Relaxed structures from a DFT study of interstitial B at the Σ9 (221)[1-10] symmetric tilt grain boundary in fluorite CoSi2

They can include metastable forms and reference structures, such as a clean host or a free molecule. Learned potentials proposed many of the starting structures, and made any amorphous part.

A slab (1 B, 84 Co and 168 Si atoms), relaxed in r2SCAN with the first 42 atoms held:
253
Lattice="11.276 0 0 0 11.276 0 0 0 37.57" pbc="T T F"
Si 0.838 6.887 16.794
Si 4.597 6.887 16.794
Si 8.356 6.887 16.794
Si 2.748 1.218 16.913
Si 6.507 1.218 16.913
Si 10.266 1.218 16.913
Co 0.875 2.453 17.428
Co 4.633 2.453 17.428
Co 8.392 2.453 17.428
Si 2.754 3.601 17.701
Si 6.513 3.601 17.701
Si 10.271 3.601 17.701
Si 0.875 9.292 17.97
Si 4.634 9.292 17.97
Si 8.392 9.292 17.97
Co 2.731 10.625 18.199
Co 6.49 10.625 18.199
Co 10.249 10.625 18.199
Si 0.838 0.519 18.541
Si 4.596 0.519 18.541
Si 8.355 0.519 18.541
Si 1.045 6.157 19.025
Si 4.804 6.157 19.025
Si 8.562 6.157 19.025
Co 2.91 4.987 19.367
Co 6.669 4.987 19.367
Co 10.427 4.987 19.367
Si 1.008 3.654 19.596
Si 4.766 3.654 19.596
Si 8.525 3.654 19.596
Si 2.888 9.239 19.865
Si 6.646 9.239 19.865
Si 10.405 9.239 19.865
Co 1.008 8.091 20.138
Co 4.767 8.091 20.138
Co 8.525 8.091 20.138
Si 2.893 6.856 20.653
Si 6.652 6.856 20.653
Si 10.41 6.856 20.653
Si 1.044 1.249 20.772
Si 4.803 1.249 20.772
Si 8.562 1.249 20.772
Si 6.535 4.963 6.338
Si 2.754 4.98 6.449
Si 10.215 5.076 6.473
Co 0.888 6.209 6.821
Co 4.649 6.198 6.884
Co 8.315 6.289 6.873
Si 6.45 7.635 7.192
Si 0.917 1.932 7.281
Si 4.618 1.914 7.309
Si 8.365 1.93 7.346
Si 2.75 7.431 7.291
Si 10.281 7.452 7.267
B 2.732 3.106 7.621
Co 10.321 3.132 7.633
Co 6.447 3.188 7.718
Si 4.511 4.314 8.094
Si 8.436 4.34 8.068
Si 0.882 4.375 8.107
Si 6.48 9.999 8.144
Si 10.29 10.069 8.149
Si 2.739 10.031 8.177
Co 0.905 0.041 8.493
Co 4.595 0.013 8.496
Co 8.367 11.248 8.517
Co 6.503 5.656 8.629
Si 6.505 1.236 8.992
Si 2.749 1.301 8.967
Si 10.25 1.253 8.98
Si 0.86 6.894 8.996
Si 4.548 6.947 9.018
Si 8.457 6.953 9.018
Co 6.488 8.065 9.483
Co 2.716 8.159 9.453
Co 10.291 8.169 9.451
Si 6.507 3.663 9.946
Si 2.754 3.781 9.911
Si 10.248 3.766 9.86
Si 0.861 9.444 9.871
Si 4.627 9.413 9.87
Si 8.367 9.394 9.873
Co 0.883 4.997 10.289
Co 4.648 5.006 10.277
Co 8.336 5.023 10.29
Si 0.864 0.63 10.732
Si 4.62 0.607 10.736
Si 8.386 0.606 10.731
Si 10.265 6.249 10.775
Si 2.744 6.272 10.808
Si 6.487 6.272 10.918
Co 6.5 1.833 11.217
Co 2.75 1.905 11.155
Co 10.256 1.889 11.179
Si 0.854 3.137 11.679
Si 4.632 3.133 11.684
Si 8.38 3.133 11.658
Si 2.736 8.764 11.678
Si 6.501 8.759 11.687
Si 10.263 8.761 11.674
Co 0.862 10.032 12.091
Co 4.618 10.014 12.087
Co 8.381 10.011 12.088
Si 2.743 0.018 12.499
Si 10.255 0.005 12.509
Si 0.866 5.625 12.524
Si 4.614 5.627 12.537
Si 8.381 5.631 12.542
Si 6.499 11.249 12.534
Co 2.743 6.879 13.018
Co 10.261 6.871 13
Co 6.492 6.887 13.062
Si 2.737 2.513 13.388
Si 6.495 2.51 13.414
Si 10.261 2.514 13.401
Si 8.38 8.149 13.437
Si 0.859 8.154 13.427
Si 4.611 8.157 13.442
Co 0.861 3.776 13.89
Co 4.613 3.778 13.892
Co 8.376 3.773 13.883
Si 0.859 10.638 14.306
Si 4.616 10.636 14.305
Si 8.38 10.633 14.305
Si 2.732 5.021 14.381
Si 6.493 5.014 14.383
Si 10.256 5.016 14.367
Co 2.739 0.63 14.707
Co 6.498 0.622 14.723
Co 10.256 0.627 14.714
Si 0.859 1.861 15.164
Si 4.617 1.861 15.166
Si 8.377 1.86 15.167
Si 2.725 7.502 15.211
Si 6.486 7.507 15.234
Si 10.246 7.498 15.2
Co 0.849 8.761 15.68
Co 4.608 8.766 15.689
Co 8.374 8.762 15.684
Si 2.729 10.019 16.044
Si 10.252 10.017 16.046
Si 0.855 4.342 16.063
Si 4.61 4.342 16.065
Si 8.373 4.34 16.06
Si 6.494 10.012 16.05
Co 2.721 5.638 16.691
Co 6.481 5.632 16.684
Co 10.238 5.632 16.672
Co 2.921 11.267 20.898
Co 6.68 11.267 20.9
Co 10.438 11.267 20.899
Si 2.91 4.379 21.517
Si 6.668 4.378 21.517
Si 10.427 4.378 21.517
Si 1.031 9.977 21.506
Si 4.79 9.977 21.506
Si 8.549 9.977 21.507
Co 1.033 3.124 21.88
Co 4.791 3.124 21.881
Co 8.55 3.125 21.88
Si 2.918 1.865 22.352
Si 6.676 1.865 22.352
Si 10.435 1.865 22.352
Si 1.027 7.5 22.399
Si 4.786 7.5 22.399
Si 8.544 7.499 22.399
Co 2.907 6.266 22.85
Co 6.666 6.265 22.85
Co 10.425 6.265 22.849
Si 1.03 5 23.25
Si 4.788 5 23.25
Si 8.547 5 23.25
Si 2.914 10.655 23.201
Si 6.673 10.655 23.202
Si 10.431 10.655 23.201
Co 1.036 9.41 23.68
Co 4.794 9.41 23.681
Co 8.553 9.41 23.681
Si 1.038 2.517 24.127
Si 4.796 2.517 24.127
Si 8.555 2.517 24.127
Si 2.914 8.158 24.156
Si 6.673 8.158 24.156
Si 10.432 8.158 24.156
Co 2.917 1.249 24.541
Co 6.676 1.249 24.541
Co 10.434 1.249 24.541
Si 1.038 0.004 25.013
Si 4.797 0.004 25.013
Si 8.555 0.003 25.013
Si 2.917 5.64 25.049
Si 6.676 5.639 25.049
Si 10.434 5.639 25.049
Co 1.039 4.391 25.461
Co 4.797 4.391 25.461
Co 8.556 4.391 25.461
Si 2.919 3.132 25.868
Si 6.677 3.132 25.869
Si 10.436 3.132 25.868
Si 1.039 8.775 25.914
Si 4.798 8.775 25.914
Si 8.557 8.775 25.914
Co 2.92 7.519 26.369
Co 6.678 7.519 26.368
Co 10.437 7.518 26.368
Si 2.921 0.626 26.764
Si 6.68 0.626 26.764
Si 10.439 0.626 26.764
Si 1.041 6.258 26.826
Si 4.8 6.258 26.826
Si 8.558 6.258 26.825
Co 1.044 10.669 27.237
Co 4.802 10.669 27.237
Co 8.561 10.669 27.237
Si 1.044 3.761 27.669
Si 4.803 3.761 27.669
Si 8.562 3.761 27.669
Si 2.924 9.416 27.672
Si 6.682 9.416 27.672
Si 10.441 9.416 27.672
Co 2.925 2.51 28.079
Co 6.684 2.51 28.079
Co 10.442 2.51 28.079
Si 1.046 1.27 28.559
Si 4.805 1.27 28.559
Si 8.563 1.27 28.559
Si 2.923 6.888 28.573
Si 6.682 6.888 28.573
Si 10.44 6.888 28.573
Co 1.044 5.61 29.04
Co 4.802 5.61 29.04
Co 8.561 5.61 29.039
Si 2.924 4.407 29.41
Si 6.682 4.407 29.41
Si 10.441 4.407 29.41
Si 1.045 10.063 29.468
Si 4.803 10.063 29.468
Si 8.562 10.063 29.468
Co 2.924 8.787 29.865
Co 6.683 8.788 29.865
Co 10.441 8.788 29.864
Si 1.045 7.57 30.192
Si 4.804 7.57 30.192
Si 8.563 7.57 30.192
Si 2.925 1.877 30.25
Si 6.684 1.877 30.25
Si 10.443 1.877 30.25
Co 1.045 0.69 30.763
Co 4.804 0.69 30.763
Co 8.563 0.69 30.763
Si 2.925 10.662 31.075
Si 6.684 10.662 31.075
Si 10.443 10.662 31.075

A slab (84 Co and 168 Si atoms), relaxed in r2SCAN with the first 42 atoms held:
252
Lattice="11.276 0 0 0 11.276 0 0 0 37.57" pbc="T T F"
Si 0.838 6.887 16.794
Si 4.597 6.887 16.794
Si 8.356 6.887 16.794
Si 2.748 1.218 16.913
Si 6.507 1.218 16.913
Si 10.266 1.218 16.913
Co 0.875 2.453 17.428
Co 4.633 2.453 17.428
Co 8.392 2.453 17.428
Si 2.754 3.601 17.701
Si 6.513 3.601 17.701
Si 10.271 3.601 17.701
Si 0.875 9.292 17.97
Si 4.634 9.292 17.97
Si 8.392 9.292 17.97
Co 2.731 10.625 18.199
Co 6.49 10.625 18.199
Co 10.249 10.625 18.199
Si 0.838 0.519 18.541
Si 4.596 0.519 18.541
Si 8.355 0.519 18.541
Si 1.045 6.157 19.025
Si 4.804 6.157 19.025
Si 8.562 6.157 19.025
Co 2.91 4.987 19.367
Co 6.669 4.987 19.367
Co 10.427 4.987 19.367
Si 1.008 3.654 19.596
Si 4.766 3.654 19.596
Si 8.525 3.654 19.596
Si 2.888 9.239 19.865
Si 6.646 9.239 19.865
Si 10.405 9.239 19.865
Co 1.008 8.091 20.138
Co 4.767 8.091 20.138
Co 8.525 8.091 20.138
Si 2.893 6.856 20.653
Si 6.652 6.856 20.653
Si 10.41 6.856 20.653
Si 1.044 1.249 20.772
Si 4.803 1.249 20.772
Si 8.562 1.249 20.772
Si 6.557 5.011 6.322
Si 2.767 5.329 6.386
Si 10.202 5.161 6.491
Co 0.847 6.316 6.845
Co 4.698 6.275 6.906
Co 8.308 6.355 6.886
Si 6.469 7.705 7.212
Si 0.783 1.883 7.338
Si 4.74 1.877 7.349
Si 2.762 7.615 7.283
Si 10.254 7.576 7.276
Si 8.366 1.948 7.36
Co 10.297 3.183 7.623
Co 6.469 3.229 7.718
Si 4.46 4.326 8.034
Si 0.876 4.434 8.065
Si 8.434 4.393 8.065
Si 2.743 9.963 8.103
Si 10.274 10.041 8.13
Si 6.493 10.007 8.152
Co 0.902 0.007 8.488
Co 4.6 11.271 8.493
Co 8.371 11.264 8.526
Co 6.485 5.664 8.629
Si 2.749 1.284 8.928
Si 6.512 1.244 8.99
Si 10.253 1.257 8.963
Si 0.854 6.93 9.019
Si 4.542 6.968 9.037
Si 8.455 6.974 9.035
Co 2.718 8.142 9.544
Co 6.487 8.078 9.51
Co 10.284 8.178 9.516
Si 6.512 3.674 9.948
Si 2.758 3.794 9.868
Si 10.237 3.776 9.858
Si 0.873 9.444 9.873
Si 4.614 9.418 9.875
Si 8.364 9.412 9.881
Co 0.882 4.994 10.275
Co 4.652 5.008 10.27
Co 8.334 5.035 10.295
Si 0.857 0.625 10.726
Si 4.622 0.605 10.732
Si 8.384 0.609 10.741
Si 10.267 6.247 10.781
Si 2.744 6.25 10.817
Si 6.487 6.278 10.919
Co 2.746 1.908 11.119
Co 6.501 1.839 11.216
Co 10.251 1.891 11.173
Si 0.852 3.134 11.657
Si 4.625 3.135 11.667
Si 8.378 3.139 11.657
Si 2.733 8.77 11.72
Si 6.496 8.768 11.701
Si 10.261 8.776 11.706
Co 0.861 10.044 12.1
Co 4.614 10.026 12.094
Co 8.376 10.021 12.098
Si 2.741 0.031 12.491
Si 10.252 0.013 12.511
Si 0.862 5.628 12.523
Si 4.611 5.627 12.537
Si 8.377 5.635 12.547
Si 6.496 11.258 12.537
Co 2.739 6.868 13.028
Co 10.261 6.869 13.007
Co 6.486 6.887 13.065
Si 2.735 2.512 13.373
Si 6.497 2.511 13.413
Si 10.257 2.513 13.396
Si 8.377 8.148 13.441
Si 0.858 8.156 13.433
Si 4.606 8.16 13.446
Co 0.859 3.771 13.874
Co 4.611 3.772 13.88
Co 8.375 3.774 13.882
Si 0.859 10.641 14.311
Si 4.615 10.639 14.309
Si 8.379 10.637 14.313
Si 2.732 5.013 14.382
Si 6.492 5.012 14.38
Si 10.255 5.012 14.367
Co 2.738 0.637 14.7
Co 6.497 0.624 14.727
Co 10.257 0.629 14.716
Si 0.858 1.863 15.164
Si 4.617 1.863 15.167
Si 8.376 1.861 15.167
Si 2.725 7.502 15.214
Si 6.484 7.507 15.236
Si 10.246 7.499 15.204
Co 0.851 8.763 15.681
Co 4.606 8.767 15.689
Co 8.374 8.762 15.684
Si 2.729 10.024 16.043
Si 10.252 10.017 16.047
Si 0.855 4.338 16.056
Si 4.611 4.338 16.06
Si 8.372 4.339 16.06
Si 6.493 10.012 16.051
Co 2.721 5.634 16.684
Co 6.48 5.63 16.68
Co 10.24 5.63 16.668
Co 2.921 11.267 20.898
Co 6.68 11.267 20.899
Co 10.438 11.267 20.899
Si 2.909 4.378 21.517
Si 6.668 4.378 21.517
Si 10.427 4.378 21.517
Si 1.031 9.977 21.506
Si 4.79 9.977 21.506
Si 8.549 9.977 21.506
Co 1.033 3.124 21.88
Co 4.791 3.124 21.881
Co 8.55 3.124 21.88
Si 2.918 1.865 22.352
Si 6.676 1.865 22.352
Si 10.435 1.865 22.352
Si 1.027 7.499 22.399
Si 4.786 7.499 22.399
Si 8.544 7.499 22.399
Co 2.907 6.265 22.849
Co 6.666 6.265 22.849
Co 10.424 6.265 22.849
Si 1.03 4.999 23.25
Si 4.788 4.999 23.25
Si 8.547 4.999 23.25
Si 2.914 10.655 23.201
Si 6.673 10.655 23.201
Si 10.431 10.655 23.201
Co 1.035 9.41 23.68
Co 4.794 9.41 23.68
Co 8.553 9.409 23.68
Si 1.038 2.517 24.127
Si 4.796 2.517 24.127
Si 8.555 2.517 24.127
Si 2.914 8.157 24.156
Si 6.673 8.157 24.156
Si 10.432 8.157 24.156
Co 2.917 1.248 24.541
Co 6.676 1.248 24.541
Co 10.434 1.248 24.541
Si 1.038 0.003 25.013
Si 4.797 0.003 25.013
Si 8.555 0.003 25.013
Si 2.917 5.639 25.049
Si 6.676 5.639 25.049
Si 10.434 5.639 25.049
Co 1.039 4.39 25.461
Co 4.797 4.39 25.461
Co 8.556 4.39 25.461
Si 2.919 3.131 25.868
Si 6.677 3.131 25.868
Si 10.436 3.131 25.868
Si 1.039 8.774 25.914
Si 4.798 8.774 25.914
Si 8.557 8.774 25.914
Co 2.92 7.518 26.368
Co 6.679 7.518 26.368
Co 10.437 7.518 26.368
Si 2.921 0.625 26.764
Si 6.68 0.625 26.764
Si 10.439 0.625 26.764
Si 1.041 6.258 26.825
Si 4.8 6.258 26.825
Si 8.558 6.258 26.825
Co 1.044 10.669 27.237
Co 4.802 10.669 27.237
Co 8.561 10.669 27.237
Si 1.044 3.76 27.669
Si 4.803 3.76 27.669
Si 8.562 3.76 27.669
Si 2.924 9.415 27.672
Si 6.682 9.415 27.672
Si 10.441 9.415 27.672
Co 2.925 2.509 28.079
Co 6.684 2.509 28.079
Co 10.442 2.509 28.079
Si 1.046 1.27 28.559
Si 4.805 1.27 28.559
Si 8.563 1.27 28.559
Si 2.923 6.888 28.573
Si 6.682 6.888 28.573
Si 10.44 6.888 28.573
Co 1.044 5.61 29.039
Co 4.802 5.61 29.039
Co 8.561 5.61 29.039
Si 2.924 4.407 29.41
Si 6.682 4.407 29.41
Si 10.441 4.407 29.41
Si 1.045 10.063 29.468
Si 4.803 10.063 29.468
Si 8.562 10.063 29.468
Co 2.924 8.787 29.865
Co 6.683 8.787 29.865
Co 10.441 8.787 29.865
Si 1.045 7.569 30.192
Si 4.804 7.569 30.192
Si 8.563 7.569 30.192
Si 2.925 1.876 30.25
Si 6.684 1.876 30.25
Si 10.443 1.876 30.25
Co 1.045 0.689 30.763
Co 4.804 0.689 30.763
Co 8.563 0.689 30.763
Si 2.925 10.662 31.075
Si 6.684 10.662 31.075
Si 10.443 10.662 31.075

A slab (1 B, 84 Co and 168 Si atoms), relaxed in r2SCAN with the first 42 atoms held:
253
Lattice="11.276 0 0 0 11.276 0 0 0 37.57" pbc="T T F"
Si 0.838 6.887 16.794
Si 4.597 6.887 16.794
Si 8.356 6.887 16.794
Si 2.748 1.218 16.913
Si 6.507 1.218 16.913
Si 10.266 1.218 16.913
Co 0.875 2.453 17.428
Co 4.633 2.453 17.428
Co 8.392 2.453 17.428
Si 2.754 3.601 17.701
Si 6.513 3.601 17.701
Si 10.271 3.601 17.701
Si 0.875 9.292 17.97
Si 4.634 9.292 17.97
Si 8.392 9.292 17.97
Co 2.731 10.625 18.199
Co 6.49 10.625 18.199
Co 10.249 10.625 18.199
Si 0.838 0.519 18.541
Si 4.596 0.519 18.541
Si 8.355 0.519 18.541
Si 1.045 6.157 19.025
Si 4.804 6.157 19.025
Si 8.562 6.157 19.025
Co 2.91 4.987 19.367
Co 6.669 4.987 19.367
Co 10.427 4.987 19.367
Si 1.008 3.654 19.596
Si 4.766 3.654 19.596
Si 8.525 3.654 19.596
Si 2.888 9.239 19.865
Si 6.646 9.239 19.865
Si 10.405 9.239 19.865
Co 1.008 8.091 20.138
Co 4.767 8.091 20.138
Co 8.525 8.091 20.138
Si 2.893 6.856 20.653
Si 6.652 6.856 20.653
Si 10.41 6.856 20.653
Si 1.044 1.249 20.772
Si 4.803 1.249 20.772
Si 8.562 1.249 20.772
Si 2.75 5.022 6.49
Si 6.508 5.022 6.49
Si 10.267 5.022 6.49
Co 0.87 6.326 6.802
Co 4.628 6.326 6.802
Co 8.387 6.326 6.802
Si 2.749 7.513 7.315
Si 6.508 7.513 7.315
Si 10.267 7.513 7.315
Si 0.869 1.93 7.373
Si 4.628 1.93 7.373
Si 8.387 1.93 7.374
Co 2.748 3.148 7.701
Co 6.507 3.148 7.701
Co 10.265 3.148 7.701
Si 0.869 4.424 8.097
Si 4.627 4.424 8.097
Si 8.386 4.424 8.097
Si 2.748 10.043 8.155
Si 6.507 10.043 8.155
Si 10.265 10.043 8.155
Co 0.868 11.246 8.526
Co 4.627 11.246 8.526
Co 8.385 11.246 8.526
Si 2.748 1.248 8.992
Si 6.506 1.248 8.992
Si 10.265 1.248 8.992
Si 0.87 6.907 9.006
Si 4.629 6.907 9.006
Si 8.388 6.907 9.006
Co 2.75 8.146 9.487
Co 6.508 8.146 9.486
Co 10.267 8.146 9.487
Si 2.747 3.776 9.894
Si 6.506 3.776 9.894
Si 10.264 3.776 9.894
Si 0.869 9.397 9.897
Si 4.627 9.397 9.897
Si 8.386 9.397 9.897
Co 0.867 5.03 10.329
Co 4.626 5.03 10.329
Co 8.384 5.03 10.329
Si 0.865 0.618 10.74
Si 4.624 0.618 10.74
Si 8.382 0.618 10.74
Si 2.745 6.263 10.802
Si 6.504 6.263 10.802
Si 10.262 6.263 10.802
Co 2.743 1.879 11.197
Co 6.502 1.879 11.197
Co 10.261 1.879 11.197
Si 0.863 3.136 11.651
Si 4.621 3.136 11.651
Si 8.38 3.136 11.651
Si 2.742 8.769 11.697
Si 6.5 8.769 11.697
Si 10.259 8.769 11.697
Co 0.863 10.027 12.104
Co 4.622 10.027 12.104
Co 8.38 10.027 12.105
Si 2.742 0 12.517
Si 6.501 0 12.517
Si 10.259 0 12.517
Si 0.861 5.64 12.553
Si 4.62 5.64 12.553
Si 8.378 5.64 12.553
Co 2.74 6.886 13.025
Co 6.498 6.886 13.025
Co 10.257 6.886 13.025
Si 2.739 2.518 13.409
Si 6.497 2.518 13.409
Si 10.256 2.518 13.409
Si 0.858 8.154 13.439
Si 4.617 8.154 13.439
Si 8.376 8.154 13.439
Co 0.858 3.771 13.885
Co 4.616 3.771 13.885
Co 8.375 3.771 13.885
Si 0.86 10.637 14.316
Si 4.618 10.637 14.316
Si 8.377 10.637 14.316
Si 2.735 5.016 14.365
Si 6.494 5.016 14.364
Si 10.252 5.016 14.364
Co 2.739 0.627 14.717
Co 6.497 0.626 14.717
Co 10.256 0.627 14.717
Si 0.859 1.861 15.167
Si 4.617 1.861 15.167
Si 8.376 1.86 15.167
Si 2.727 7.503 15.214
Si 6.486 7.503 15.214
Si 10.244 7.503 15.213
Co 0.852 8.762 15.685
Co 4.611 8.762 15.686
Co 8.369 8.763 15.686
Si 2.733 10.016 16.049
Si 6.492 10.015 16.049
Si 10.25 10.016 16.049
Si 0.855 4.339 16.059
Si 4.614 4.339 16.059
Si 8.372 4.339 16.059
Co 2.722 5.628 16.666
Co 6.481 5.629 16.665
Co 10.239 5.628 16.665
Co 2.921 11.267 20.893
Co 6.679 11.267 20.901
Co 10.439 11.267 20.895
Si 2.911 4.377 21.519
Si 6.667 4.378 21.517
Si 10.427 4.376 21.517
Si 1.032 9.976 21.504
Si 4.79 9.976 21.508
Si 8.548 9.977 21.506
Co 1.033 3.126 21.88
Co 4.793 3.125 21.884
Co 8.548 3.124 21.877
Si 2.918 1.865 22.346
Si 10.435 1.865 22.35
Si 6.677 1.863 22.359
Si 1.029 7.493 22.397
Si 4.786 7.495 22.401
Si 8.543 7.494 22.397
Co 10.425 6.262 22.846
Co 2.909 6.261 22.852
Co 6.664 6.261 22.85
Si 8.547 4.998 23.244
Si 2.915 10.653 23.199
Si 6.673 10.655 23.204
Si 10.431 10.655 23.201
Si 1.031 4.997 23.262
Si 4.788 4.995 23.27
Co 1.037 9.403 23.673
Co 4.795 9.407 23.683
Co 8.553 9.403 23.677
Si 1.04 2.52 24.127
Si 4.797 2.518 24.132
Si 8.554 2.522 24.122
Si 2.917 8.15 24.166
Si 6.671 8.148 24.166
Si 10.434 8.15 24.16
Co 2.919 1.252 24.532
Co 10.433 1.257 24.539
Co 6.677 1.251 24.554
Si 1.04 0.002 24.993
Si 4.796 0.001 25.011
Si 10.44 5.635 25.043
Si 8.557 11.273 25
Si 2.919 5.634 25.057
Si 6.666 5.637 25.052
Co 1.036 4.381 25.478
Co 4.798 4.377 25.491
Co 8.557 4.397 25.452
Si 2.919 3.122 25.886
Si 6.674 3.124 25.892
Si 10.441 3.121 25.895
Si 8.555 8.744 25.896
Si 1.041 8.757 25.899
Si 4.803 8.771 25.917
Co 2.927 7.511 26.38
Co 6.675 7.503 26.384
Co 10.438 7.5 26.374
Si 2.926 0.619 26.742
Si 10.438 0.625 26.744
Si 6.678 0.636 26.78
Si 1.049 6.254 26.844
Si 8.558 6.257 26.85
Si 4.796 6.244 26.86
Co 8.564 10.627 27.208
Co 1.042 10.652 27.199
Co 4.805 10.671 27.24
Si 8.583 3.782 27.596
Si 1.038 3.771 27.683
Si 4.793 3.754 27.711
Si 2.928 9.405 27.675
Si 6.677 9.403 27.683
Si 10.444 9.39 27.665
Co 2.896 2.485 28.095
Co 6.726 2.535 28.124
Co 10.432 2.502 28.138
Si 8.56 1.196 28.464
Si 1.034 1.25 28.461
Si 4.819 1.283 28.547
Si 2.927 6.914 28.598
Si 6.684 6.88 28.596
Si 10.443 6.898 28.588
Co 1.058 5.607 29.069
Co 4.787 5.613 29.093
Co 8.578 5.59 29.08
Si 1.034 10.077 29.397
Si 8.563 10.053 29.446
Si 2.917 4.377 29.454
Si 6.654 4.444 29.513
Si 10.493 4.435 29.51
Si 4.803 10.076 29.461
Co 8.572 3.123 29.815
Co 6.681 8.791 29.877
Co 10.478 8.821 29.89
Co 2.882 8.854 29.907
Si 1.05 7.548 30.19
Si 4.778 7.59 30.218
Si 8.581 7.584 30.189
Si 6.671 1.841 30.348
Si 10.545 1.805 30.312
Si 2.864 1.858 30.275
B 1.045 0.655 30.566
Co 4.748 0.699 30.734
Co 8.623 0.703 30.663
Si 6.7 10.724 31.042
Si 10.488 10.72 31.08
Si 2.835 10.764 31.111
